SiO$_2$ glass with six Si atoms per OH group (represented by Si$_{36}$O$_{75}$H$_6$), one Cl2 molecule by transition-state theory on PBE0-D3(BJ) on r2SCAN+rVV10 geometries (remark: not checked against measurements; the glass is a bond-switching model; may hold only below about 10^3 Pa; uncertain by an order of magnitude or more; a real film may be far more permeable; in some cells a lower path may be missing, or counted from a lower form of the glass) -> log10 permeability in mol/(m s Pa) at 25 °C (dilute-gas limit, median of 5 cells) -39.4
surface reaction HCOOH* → HCOO* + H* on the (211) face of iridium at an initial methylcyclopentadienyl (MeCp) coverage of 1.6 nm⁻², slab cell with a surface area of 1.82 nm² by harmonic transition-state theory on rev-vdW-DF2 (remark: this method missed its lab check on clean surfaces' barriers; any barrier to entering the layer is left out) -> log10 γ (reaction probability per gas-phase collision with the surface, no blocking by the layer, 300 °C) 0.0
Pt(111), with a quarter layer of O in fcc hollows (2×2), C atom (in C2H3O; bonded to O and C, and to O of the surface) of reacted acetic acid (split into C2H3O (on O and Pt) and OH (on Pt)), coverage 0.94 per nm² by RPBE ΔSCF on r2SCAN+rVV10 geometries (remark: not checked against measurements; other products may be lower) -> C 1s binding energy shift with respect to C bound to 2 O and another C in gaseous AcOH (adsorbate-free surface's work function added) -2.58 eV
the reaction Ti(C6H6)2(NH3)* → Ti(C6H6)2* + NH3* on N/Ti-terminated TiN(100) by optB88-vdW//rev-vdW-DF2 (remark: this method puts whole depositions too far uphill) -> reaction energy with each species adsorbed separately -0.82 eV
ruthenium metal (Ru) (P6$_3$/mmc), defect pair of aluminum and off-center fluorine, each replacing one ruthenium atom,, 1.83 Å pair in a 96-site cell, parent sites 2.71 Å apart, 3 host atoms common to both first shells, F–Ru coordination number 4 by DFT-r2SCAN -> V$_{rel}$(pair) − ΣV_rel(isolated defects) 0.3 Å^3, maximum displacement d$_{max}$ of the host atoms 0.13 Å, q$_{Bader}$(Al) 2.11 e, nearest Al–Ru separation 2.60 Å, off-centre shift of aluminum relative to its lattice site 0.18 Å, q$_{Bader}$(F) -0.84 e
amorphous Ga-Zn oxide (Ga:Zn = 1:5), O atom (bonded to 4 Zn; 3.58 Å from the defect) at interstitial H (charge +1; as a hydroxyl; nearest metals Zn at 2.5 Å, Zn at 2.5 Å, Ga at 2.7 Å, Zn at 2.9 Å and Zn at 3.3 Å) by DFT-r2SCAN (remark: such values missed their lab check; a learned potential made the glass) -> ¹⁷O C_Q 2.82 MHz, quadrupolar asymmetry parameter η$_Q$ 0.34
In-Ga-O in the amorphous phase (In:Ga at. ratio 1:5), O atom (neighbours Ga at 1.98 Å (which has 5 O), Ga at 1.99 Å (5 O), In at 2.08 Å (4 O)), defect-free, melt-quenched sample 7 by HSE06 ΔSCF on r2SCAN geometries (remark: not checked against measurements; a learned potential made the glass) -> O 1s chemical shift in binding energy, referenced to the average of all O sites in the defect-free film -0.86 eV
rocksalt magnesia, titanium at the magnesium position next to a hydrogen interstitial, charge 0, spin 1/2, about Cs symmetry, nucleus: O with 5 Mg at 2.00 to 2.25 Å, 1 H at 2.01 Å and 1 Ti at 2.18 Å, 2.18 Å from the atom with the most spin by PBEsol on HSE06 geometries -> ¹⁷O isotropic hyperfine coupling constant 4.71 MHz, uniaxial hyperfine constant b of the oxygen-17 nucleus (A∥ = a + 2b) -5.28 MHz, atomic spin population (Voronoi partitioning) 0.031 electrons
TaTiN$_2$ (I4$_1$/amd), gold at the nitrogen position, ordered phase of the alloy by PBEsol on r2SCAN geometries (remark: not checked against measurements) -> dissolution energy of Au with bulk Au and N$_2$ as reference states 7.63 eV
As-site vacancy near the interface of Al$_2$O$_3$ atop As-terminated GaAs(001), d = 0.7 Å from interface 1 on the GaAs side, upper GaAs (001) face with As termination contacting Al$_2$O$_3$, 2×Al + 2×Ga coordination by TASK (remark: one site in one model; includes a wider rearrangement of the stack; the defect moves or rebonds away from this site; the same calculation in HSE06 missed its lab check) -> trap energy E$_T$ − E$_V$ for the 0/-1 transition, with respect to the GaAs valence band 0.10 eV
w-aluminium nitride, hafnium at the aluminum position next to hafnium at the aluminum position, charge -1, spin 1/2, about Cs symmetry, nucleus: Hf with 5 N at 2.04 to 2.93 Å, part of the defect and with the most spin, mean of 2 alike by r2SCAN on HSE06 geometries -> atomic spin population (Voronoi partitioning) 0.245 electrons
alpha-aluminium oxide (R$\bar{3}$c), lithium at the aluminum position, spin magnetic moments of 1 and 0 μB in charge states +1 and 0, respectively by HISS -> mass-weighted structural difference ΔQ = (Σ m$_i$ ΔR_i²)^½ between charge states +1 and 0 1.65 amu^½ Å, maximum ionic displacement between the +1 and 0 charge states 0.16 Å
surface-fluorinated monoclinic HfO$_2$(001) bearing 7.6 bridging fluorine atoms per square nanometer, Si atom (bonded to 4 F, and to O of the surface) of intact adsorbed SiF4, adsorbate coverage of 0.95 per nm² by r2SCAN ΔSCF on r2SCAN+rVV10 geometries (remark: its lab check passed, but had no case like this; one of several forms of this termination; the surface is metastable, as it has a lower form; at best metastable, as a reacted form is lower) -> Si 2p3/2 core-level binding energy (CLBE, from the surface's pre-adsorption vacuum level, aligned to one measured peak) 109.80 eV
cubic scandium(III) oxide, nickel interstitial, atoms exchanged with reservoirs of the pure elements by DFT-HSE06 (remark: a lower state may be missing; a hybrid suits this metal reservoir poorly; not checked against measurements) -> midgap formation energy 1.86 eV, ground-state defect charge for E$_F$ − E$_V$ = E$_g$/2 2 e, defect formation energy ΔH$_D$,q (q = +4, E$_F$ = E$_V$) -4.48 eV, defect formation energy ΔH$_D$,q (q = +3, E$_F$ = E$_V$) -4.25 eV, defect formation energy ΔH$_D$,q (q = +2, E$_F$ = E$_V$) -3.85 eV, defect formation energy ΔH$_D$,q (q = +1, E$_F$ = E$_V$) -0.62 eV
individual Zr atom on the (100) surface of Al by DFT-PBEsol (remark: the same calculation in r2SCAN+rVV10 missed its lab check on metal adatoms) -> adatom adsorption energy E$_{ads}$ (gas-phase atom as zero, negative if bound) -5.384 eV
boron nitride (BN) (F$\bar{4}$3m), carbon at the boron position next to a hydrogen interstitial, charge 0, C3v symmetry, local vibrational mode: the highest of 2, mainly a stretch of C-H by PBEsol at r2SCAN's lattice (remark: rough, as the stretch pulls hard on its neighbours) -> harmonic wavenumber 2609 cm⁻¹
zinc-blende GaAs (F-43m), Te on As's site next to a vacancy of Ga, net spin 1 μB at charge -1 and 0 μB at charge -2 by DFT-r2SCAN (remark: depends on the cell's size; such energies were too low in their lab check) -> classical (Franck-Condon) emission energy for radiative electron capture at charge -1 0.49 eV, vertical defect-to-conduction-band transition energy, initial charge -2 0.67 eV, vertical emission energy for radiative hole capture at charge state -2 0.29 eV, optical ionization energy (vertical) for hole detrapping from charge -1 0.47 eV
IGZO (ZnInGaO$_4$) (R3m), silver at the indium position, ordered configuration, charge state 0, spin S = 2/2, n$_{def}$ = 1 × 10²⁰ cm⁻³ by PBEsol (partly with r2SCAN force constants) + T-matrix and Boltzmann transport (remark: the same calculation in r2SCAN missed its lab check; leaves out scattering by the defect's spin or reorientation; the change in the bonds probably reaches beyond the atoms calculated; the real, disordered material conducts heat much less well) -> average phonon-defect scattering rate at 0.5 THz due to force-constant changes only 0.0096 ns⁻¹, average phonon-defect scattering rate at 1 THz due to force-constant changes only 0.15 ns⁻¹, average phonon-defect scattering rate at 1.5 THz due to force-constant changes only 0.89 ns⁻¹, average phonon-defect scattering rate at 2 THz due to force-constant changes only 2.5 ns⁻¹, average phonon-defect scattering rate at 3 THz due to force-constant changes only 39 ns⁻¹, average phonon-defect scattering rate at 4 THz due to force-constant changes only 17 ns⁻¹
α-cristobalite SiO$_2$(101) surface with 4.9 single silanol groups per nm², C atom (in C12H14O3Y; bonded to 3 H and C; one of 2 alike) of the adsorbed product of the step O-Y(MeCp)2* + O3 → O-Y(MeCp)(MeCpO3)* (earlier: Y(MeCp)3 binds at O-H and loses MeCp as MeCpH), adsorbate coverage of 0.61 per nm² by PBEsol ΔSCF on r2SCAN+rVV10 geometries (remark: not checked against measurements; the product may have lower forms) -> core-level C 1s binding-energy shift (relative to C bonded to 3 H and C in gaseous Y(MeCp)3) -0.50 eV
2H-MoS2 (P63/mmc) with N on 1.56% of the S sites (5.8×10²⁰ cm⁻³), bulk layered crystal, periodic array of neutral dopants, at the undoped r2SCAN+rVV10 lattice by r2SCAN+rVV10 (remark: not checked against measurements) -> mean Δa/a$_0$ (free cell) -0.184 %, eigenstrain along the c axis -0.404 %, lattice strain ε$_{⊥c}$ for an unconstrained cell -0.074 %, relative change in lattice parameter per unit dopant concentration -3.19 Å^3, computed ΔE$_g$ from dopant-induced strain only -0.020 eV
clean Si(100) surface with the p(2×2) buckled-dimer reconstruction, one impact of a neutral 50 eV Xe atom, incidence: normal, aim offset: 0.1 Å from the highest Si, impact parameters: 0.10 Å (Si, top) and 1.82 Å (Si, 1.4 Å below top), slab: 0 K by r2SCAN molecular dynamics (remark: one trajectory, not a mean) -> r$_{min}$(projectile–Si) over the trajectory 1.83 Å, maximum recoil energy of any Si target atom 22.61 eV
the reaction AlH(CH3)2Cl* → Al(CH3)2Cl* + H* on Al-terminated Ni2Al3(10-11) by rev-vdW-DF2 (remark: this method puts whole depositions too far uphill) -> reaction energy with each species adsorbed separately -0.05 eV
hexagonal lanthanum(III) oxide, zirconium at the lanthanum position next to a hydrogen interstitial, charge +2, C1 symmetry, local vibrational mode: the 3rd highest of 3 found about its light atoms, a bend or wag of H across its bond to O by DFT-r2SCAN (remark: the structure may be metastable in r2SCAN; further local modes may be missing) -> deuterium isotopic shift Δν in the harmonic approximation (D substituted for the defect H) -250.0 cm⁻¹, harmonic isotopic frequency ratio ω_H/ω$_D$ (D substituted for the H atom of the defect) 1.381
transition state of the gas-phase ligand exchange Ir(hfac)(CO)2 + AlCl3 → IrCl(CO)2 + Al(hfac)Cl2, singlet path, step 1 of 2; hfac: hexafluoroacetylacetonate by ωB97X-D3(BJ) -> abs(ν$_{imag}$) 63 cm⁻¹, Σq_Hirshfeld (atoms of reactant 1) 0.24 e
aqueous reaction with reactants HCl and AlCl2(AsH2)(H2O) and products AsH3 and AlCl3(H2O), 1 molar in pure water, molecules treated as undissociated, explicit solvent omitted by DLPNO-CCSD(T)/CBS//B3LYP-D4 plus ωB97M-V/SMD solvation (remark: checked against only a few measurements) -> reaction free energy at 25 °C -107.0 kJ mol⁻¹
amorphous Al2SiO5, reaction Al-O + NH3 → Al-NH2 + H-O of one molecule with one Al-O bond, at one 1.8 Å bond picked as typical, with the attacked Al bonded to 4 O, and the leaving O to 1 Si and 2 Al at angles of 92° and 138° to the bond by r2SCAN+rVV10 (remark: this method missed its lab check on reaction energies; a learned potential made the glass; other bonds change too; the search is unsure in glasses with a metal) -> product-state energy with the free molecule plus empty glass as the zero of energy (negative = more stable) 1.47 eV
zincblende SiGe, cobalt at the silicon position, an ordered alloy, charge -2, spin 3/2, about Td symmetry, nucleus: Si with 4 Ge at 2.40 to 2.41 Å, 5.53 Å from the atom with the most spin, mean of 6 alike by DD-PBE0 on HSE06 geometries -> atomic spin population (Voronoi partitioning) 0.001 electrons
interstitial O in the near-interface region of the Al$_2$O$_3$/Al$_{0.25}$Ga$_{0.75}$N(0001) system, 4.8 Å into the Al0.25Ga0.75N from interface 1, the Ga face, (0001), of Al0.25Ga0.75N against Al2O3, bonded to 2 Al + 2 Ga at charge +2, bonded to 3 Al at charge -2 by DFT-HSE06 (remark: one site in one model; a metastable level; includes a wider rearrangement of the stack; the defect moves or rebonds away from this site; this method missed its lab check; includes rebonding) -> E$_T$,vert(+1→0) − E$_V$(Al$_{0.25}$Ga$_{0.75}$N) 2.76 eV, E(q = 0, geometry of q = +1) − E(q = 0, relaxed geometry) 1.80 eV, mass-weighted atomic displacement on charge capture or emission, ΔQ (+1/0) 36.6 amu^½ Å
CO2 adsorbed on Rh(100) by detailed balance with unit sticking on r2SCAN+rVV10//rev-vdW-DF2 (remark: the same calculation in rev-vdW-DF2 missed its lab check on binding energies) -> base-10 logarithm of the desorption rate constant in s⁻¹ at 200 °C 8.4, base-10 logarithm of the desorption rate constant in s⁻¹ at 300 °C 9.8, base-10 logarithm of the desorption rate constant in s⁻¹ at 400 °C 10.7
interstitial C near the interface of amorphous Al2O3 on amorphous InGaZn4O7, 5.7 Å into the amorphous InGaZn4O7 from interface 2, bonded to 3 O at charge +4, bonded to 1 In + 2 O at charge +2 by DFT-r2SCAN (remark: one site in one model; a metastable level in HSE06; the glass itself may hold the carrier; includes a wider rearrangement of the stack; not converged with the cell's size; its depth differs with its charge; the same calculation in HSE06 missed its lab check) -> (+3/+2) charge transition level above the VBM of amorphous InGaZn$_4$O$_7$ 0.19 eV
wurtzite gallium(III) nitride (P6$_3$mc), germanium at the gallium position next to phosphorus at the nitrogen position, charge +1, Cs symmetry, local vibrational mode: the 2nd highest of 3, in a phonon gap by RPBE at r2SCAN's lattice (remark: its lab check passed, but had no case like this) -> harmonic wavenumber 464 cm⁻¹
tetragonal strontium titanium oxide, platinum at the titanium position, spin magnetic moments of 0 and 1 μB in charge states 0 and -1, respectively by DFT-HSE06 (remark: depends on the cell's size; may include a distortion of the host itself; from an extrapolated curve; such values missed their lab check) -> structural relaxation energy of the q = -1 state from the atomic positions of the q = 0 state 1.33 eV, HR factor, q = -1, starting at the q = 0 geometry 35